First-principles data

Task: estimate the r2SCAN+rVV10+SOC result for the Ga$_\text{Ge}$ defect (site 4 of 4) in Ge2 Sn1 Te3 [Cm] (1/12 substitution) (remark: doubtful: it includes the strain energy of another functional's geometry).
Answer: substitution energy E$_{sub}$ -0.29 eV

Task: estimate the PBEsol result for the Zn$_\text{C}$ defect in 2H beta-CuCNS (1/8 substitution) (remark: doubtful: the moment doesn't fit the electron count, so bands are partly filled on this k-mesh).
Answer: total magnetization of the cell 1.808 μB and largest local spin magnetic moment μ$_{spin}$ 0.884 μB

Q: What does PET-OMat-S (machine-learned potential) give for Ag substituting for Ge in Ge2N2O [Cm] (1 in 12)?
A: The substitution energy E$_{sub}$ is 6.97 eV.

Task: estimate the PBEsol+DMFT result for the Zn$_\text{Cu}$ defect in Ba1 Cu2 Ni1 [R-3m] (1/16 substitution).
Answer: largest screened d-shell local moment in the paramagnetic phase 0.127 μB and maximum instantaneous local moment of a d shell 0.942 μB

Task: estimate the optB88-vdW result for S substituting for O (site 7 of 9) in La2YLu3O9 [P3m1] (11.1% S).
Answer: calculated largest E$_{g}$ near the Fermi energy 2.818 eV and calculated E$_{LUMO}$ − E$_{HOMO}$ 2.818 eV

Q: What does HSE06 give for Al5 P2 Sb3(1 0 0) [I-4m2] (film thickness 4.2 Å)?
A: The calculated band gap is 1.84 eV.

Q: What does r2SCAN-L give for Ga1 In3 S1 Se3 [Pmc2$_{1}$]?
A: The harmonic mean of the directional hole effective masses is 0.330 m₀.

Task: estimate the OFR2 result for the Ni$_\text{W}$ defect in tetragonal tungsten trioxide [P4/ncc] (25% Ni doping).
Answer: total magnetization of the cell 2 μB and largest local spin magnetic moment μ$_{spin}$ 0.873 μB

Q: What does LDA give for the neutral V$_\text{Ba}$ defect in barium stannate [R-3] (40-atom simulation cell, with respect to the elemental phases) (remark: doubtful: it includes the strain energy of another functional's geometry)?
A: The defect formation energy is 8.63 eV.

Task: estimate the PBEsol result for O4 Sr2 Ta1 [I4/mmm] (remark: without LO-TO splitting).
Answer: top zone-centre optical mode 650 cm⁻¹

Q: What does r²SCAN give for Bi1 O4 Sc1(0 0 1) [P2/c] (film thickness 8.0 Å)?
A: The ionization potential (IP) is 7.18 eV.

Q: What does PBEsol give for In1 Ni2 Y1 [P6$_{3}$/mmc]?
A: The bulk modulus B is 107 GPa.